Computed values

With r²SCAN, we obtain for cubic Ca4P6N12S (I-43m) (calculated at 300 K) a frequency at 50% cumulative lattice thermal conductivity of 114 1/cm and a frequency at 90% cumulative lattice thermal conductivity of 461 1/cm.